Computed values

Calculations on amorphous Zr29Ti28Sr23Si20 oxide with r2SCAN+rVV10 (remark: a learned potential made the glass; this method failed its lab check; its conductivities tend to be low) yield a Allen-Feldman thermal conductivity (600 K) of 0.921 W/(m K).
Calculations on amorphous (SiO$_2$)$_{0.837}$(Y$_2$O$_3$)$_{0.105}$(Al$_2$O$_3$)$_{0.058}$ with r2SCAN+rVV10 (remark: a learned potential made the glass; this method failed its lab check; its conductivities tend to be low) yield a Allen-Feldman thermal conductivity (100 K) of 0.408 W/(m K), a Allen-Feldman thermal conductivity (150 K) of 0.558 W/(m K), a Allen-Feldman thermal conductivity (200 K) of 0.663 W/(m K), a Allen-Feldman thermal conductivity (250 K) of 0.739 W/(m K), a Allen-Feldman thermal conductivity (400 K) of 0.878 W/(m K) and a Allen-Feldman thermal conductivity (500 K) of 0.929 W/(m K).
With r2SCAN+rVV10, we obtain for amorphous Ta71Si24Ga5 oxide (remark: a learned potential made the glass; this method failed its lab check; its conductivities tend to be low) a Allen-Feldman thermal conductivity (100 K) of 0.329 W/(m K), a Allen-Feldman thermal conductivity (150 K) of 0.433 W/(m K), a Allen-Feldman thermal conductivity (200 K) of 0.507 W/(m K), a Allen-Feldman thermal conductivity (250 K) of 0.563 W/(m K), a Allen-Feldman thermal conductivity (400 K) of 0.666 W/(m K) and a Allen-Feldman thermal conductivity (500 K) of 0.703 W/(m K).
With r2SCAN+rVV10, we obtain for amorphous Si95Al5 oxynitride with 33% N (remark: a learned potential made the glass; this method failed its lab check; its conductivities tend to be low) a Allen-Feldman thermal conductivity (600 K) of 1.28 W/(m K).
Calculations on amorphous (Ta$_2$O$_5$)$_{0.198}$(WO$_3$)$_{0.371}$(BaO)$_{0.228}$(TiO$_2$)$_{0.204}$ with r2SCAN+rVV10 (remark: a learned potential made the glass; this method failed its lab check; its conductivities tend to be low) yield a Allen-Feldman thermal conductivity (100 K) of 0.268 W/(m K), a Allen-Feldman thermal conductivity (150 K) of 0.344 W/(m K), a Allen-Feldman thermal conductivity (200 K) of 0.400 W/(m K), a Allen-Feldman thermal conductivity (250 K) of 0.443 W/(m K), a Allen-Feldman thermal conductivity (400 K) of 0.520 W/(m K) and a Allen-Feldman thermal conductivity (500 K) of 0.546 W/(m K).
With r2SCAN+rVV10, we obtain for amorphous Si76N24 at 2.463 g/cm³ (remark: a learned potential made the glass; this method failed its lab check; its conductivities tend to be low) a Allen-Feldman thermal conductivity (600 K) of 0.904 W/(m K).
Calculations on amorphous (SiO$_2$)$_{0.621}$(Y$_2$O$_3$)$_{0.241}$(B$_2$O$_3$)$_{0.138}$ with r2SCAN+rVV10 (remark: a learned potential made the glass; this method failed its lab check; its conductivities tend to be low) yield a Allen-Feldman thermal conductivity (100 K) of 0.396 W/(m K), a Allen-Feldman thermal conductivity (150 K) of 0.527 W/(m K), a Allen-Feldman thermal conductivity (200 K) of 0.613 W/(m K), a Allen-Feldman thermal conductivity (250 K) of 0.674 W/(m K), a Allen-Feldman thermal conductivity (400 K) of 0.778 W/(m K) and a Allen-Feldman thermal conductivity (500 K) of 0.815 W/(m K).
With r2SCAN+rVV10, we obtain for amorphous Sn$_{11}$Ge$_{32}$Te$_{28}$Se$_{29}$ (remark: a learned potential made the glass; this method failed its lab check; its conductivities tend to be low) a Allen-Feldman thermal conductivity (600 K) of 0.162 W/(m K).
Calculations on amorphous Hf$_{0.5}$Zr$_{0.34}$Al$_{0.16}$O$_{1.326}$N$_{0.396}$ with r2SCAN+rVV10 (remark: a learned potential made the glass; this method failed its lab check; its conductivities tend to be low) yield a Allen-Feldman thermal conductivity (600 K) of 1.01 W/(m K).
With r2SCAN+rVV10, we obtain for amorphous Si$_{87.5}$H$_{12.5}$ (ρ = 2.4 g/cm³) (remark: a learned potential made the glass; this method failed its lab check; its conductivities tend to be low) a Allen-Feldman thermal conductivity (100 K) of 0.424 W/(m K), a Allen-Feldman thermal conductivity (150 K) of 0.554 W/(m K), a Allen-Feldman thermal conductivity (200 K) of 0.631 W/(m K), a Allen-Feldman thermal conductivity (250 K) of 0.678 W/(m K), a Allen-Feldman thermal conductivity (400 K) of 0.742 W/(m K) and a Allen-Feldman thermal conductivity (500 K) of 0.759 W/(m K).
Calculations on amorphous Sn62In38 oxide with r2SCAN+rVV10 (remark: a learned potential made the glass; this method failed its lab check; its conductivities tend to be low) yield a Allen-Feldman thermal conductivity (600 K) of 0.930 W/(m K).
Calculations on amorphous C$_{38}$H$_{31}$Si$_{31}$ (ρ = 2.325 g/cm³) with r2SCAN+rVV10 (remark: a learned potential made the glass; this method failed its lab check; its conductivities tend to be low) yield a Allen-Feldman thermal conductivity (600 K) of 1.21 W/(m K).
Calculations on amorphous B$_{54}$C$_{46}$ (ρ = 1.868 g/cm³) with r2SCAN+rVV10 (remark: a learned potential made the glass; this method failed its lab check; its conductivities tend to be low) yield a Allen-Feldman thermal conductivity (100 K) of 0.396 W/(m K), a Allen-Feldman thermal conductivity (150 K) of 0.699 W/(m K), a Allen-Feldman thermal conductivity (200 K) of 0.983 W/(m K), a Allen-Feldman thermal conductivity (250 K) of 1.22 W/(m K), a Allen-Feldman thermal conductivity (400 K) of 1.69 W/(m K) and a Allen-Feldman thermal conductivity (500 K) of 1.86 W/(m K).
With r2SCAN+rVV10, we obtain for amorphous Al62Ba20Si18 oxynitride with 34% N (remark: a learned potential made the glass; this method failed its lab check; its conductivities tend to be low) a Allen-Feldman thermal conductivity (100 K) of 0.368 W/(m K), a Allen-Feldman thermal conductivity (150 K) of 0.556 W/(m K), a Allen-Feldman thermal conductivity (200 K) of 0.694 W/(m K), a Allen-Feldman thermal conductivity (250 K) of 0.794 W/(m K), a Allen-Feldman thermal conductivity (400 K) of 0.963 W/(m K) and a Allen-Feldman thermal conductivity (500 K) of 1.02 W/(m K).
With r2SCAN+rVV10, we obtain for amorphous Hf82Sc12Si6 oxynitride with 30% N (remark: a learned potential made the glass; this method failed its lab check; its conductivities tend to be low) a Allen-Feldman thermal conductivity (100 K) of 0.394 W/(m K), a Allen-Feldman thermal conductivity (150 K) of 0.539 W/(m K), a Allen-Feldman thermal conductivity (200 K) of 0.652 W/(m K), a Allen-Feldman thermal conductivity (250 K) of 0.735 W/(m K), a Allen-Feldman thermal conductivity (400 K) of 0.872 W/(m K) and a Allen-Feldman thermal conductivity (500 K) of 0.914 W/(m K).
With r2SCAN+rVV10, we obtain for amorphous (HfO$_2$)$_{0.53}$(ZrO$_2$)$_{0.47}$ (remark: a learned potential made the glass; this method failed its lab check; its conductivities tend to be low) a Allen-Feldman thermal conductivity (100 K) of 0.431 W/(m K), a Allen-Feldman thermal conductivity (150 K) of 0.607 W/(m K), a Allen-Feldman thermal conductivity (200 K) of 0.738 W/(m K), a Allen-Feldman thermal conductivity (250 K) of 0.831 W/(m K), a Allen-Feldman thermal conductivity (400 K) of 0.978 W/(m K) and a Allen-Feldman thermal conductivity (500 K) of 1.02 W/(m K).
Calculations on amorphous Sn38In35Si27 oxide with r2SCAN+rVV10 (remark: a learned potential made the glass; this method failed its lab check; its conductivities tend to be low) yield a Allen-Feldman thermal conductivity (100 K) of 0.383 W/(m K), a Allen-Feldman thermal conductivity (150 K) of 0.500 W/(m K), a Allen-Feldman thermal conductivity (200 K) of 0.578 W/(m K), a Allen-Feldman thermal conductivity (250 K) of 0.631 W/(m K), a Allen-Feldman thermal conductivity (400 K) of 0.717 W/(m K) and a Allen-Feldman thermal conductivity (500 K) of 0.744 W/(m K).
With r2SCAN+rVV10, we obtain for amorphous (Ta$_2$O$_5$)$_{0.587}$(GeO$_2$)$_{0.413}$ (remark: a learned potential made the glass; this method failed its lab check; its conductivities tend to be low) a Allen-Feldman thermal conductivity (100 K) of 0.343 W/(m K), a Allen-Feldman thermal conductivity (150 K) of 0.455 W/(m K), a Allen-Feldman thermal conductivity (200 K) of 0.534 W/(m K), a Allen-Feldman thermal conductivity (250 K) of 0.593 W/(m K), a Allen-Feldman thermal conductivity (400 K) of 0.698 W/(m K) and a Allen-Feldman thermal conductivity (500 K) of 0.734 W/(m K).
With r2SCAN+rVV10, we obtain for amorphous As$_{49}$Sb$_{16}$Se$_{13}$S$_{22}$ (remark: a learned potential made the glass; this method failed its lab check; its conductivities tend to be low) a Allen-Feldman thermal conductivity (600 K) of 0.157 W/(m K).
Calculations on amorphous (HfO$_2$)$_{0.621}$(Al$_2$O$_3$)$_{0.242}$(SiO$_2$)$_{0.137}$ with r2SCAN+rVV10 (remark: a learned potential made the glass; this method failed its lab check; its conductivities tend to be low) yield a Allen-Feldman thermal conductivity (600 K) of 0.996 W/(m K).
Calculations on amorphous (HfO$_2$)$_{0.571}$(Nb$_2$O$_5$)$_{0.238}$(La$_2$O$_3$)$_{0.122}$(SiO$_2$)$_{0.068}$ with r2SCAN+rVV10 (remark: a learned potential made the glass; this method failed its lab check; its conductivities tend to be low) yield a Allen-Feldman thermal conductivity (100 K) of 0.389 W/(m K), a Allen-Feldman thermal conductivity (150 K) of 0.524 W/(m K), a Allen-Feldman thermal conductivity (200 K) of 0.623 W/(m K), a Allen-Feldman thermal conductivity (250 K) of 0.696 W/(m K), a Allen-Feldman thermal conductivity (400 K) of 0.817 W/(m K) and a Allen-Feldman thermal conductivity (500 K) of 0.856 W/(m K).
With r2SCAN+rVV10, we obtain for amorphous Al78P12Si10 oxide (remark: a learned potential made the glass; this method failed its lab check; its conductivities tend to be low) a Allen-Feldman thermal conductivity (600 K) of 1.46 W/(m K).
Calculations on amorphous Si$_{92}$N$_8$ (at.%, ρ = 2.439 g/cm³) with r2SCAN+rVV10 (remark: a learned potential made the glass; this method failed its lab check; its conductivities tend to be low) yield a Allen-Feldman thermal conductivity (600 K) of 0.863 W/(m K).
Calculations on amorphous Si94B6 oxide with r2SCAN+rVV10 (remark: a learned potential made the glass; this method failed its lab check; its conductivities tend to be low) yield a Allen-Feldman thermal conductivity (100 K) of 0.473 W/(m K), a Allen-Feldman thermal conductivity (150 K) of 0.656 W/(m K), a Allen-Feldman thermal conductivity (200 K) of 0.784 W/(m K), a Allen-Feldman thermal conductivity (250 K) of 0.877 W/(m K), a Allen-Feldman thermal conductivity (400 K) of 1.04 W/(m K) and a Allen-Feldman thermal conductivity (500 K) of 1.11 W/(m K).